According to r2SCAN meta-GGA, Ca3Pt3CuAs4 [#47] has a unscreened plasma energy of free electrons of 3.44 eV, a least unscreened plasma energy over polarisations of 3.24 eV, a lowest plasmon of 15.83 eV, a sunlight absorbed by an opaque piece of 53 %, a daylight through a 10 nm film of 38 % and a width of hyperbolic range of 0.00 eV. According to r2SCAN meta-GGA, Zn3Ga2Cr12Se24 [#119] has a formation energy of -0.8 eV/atom.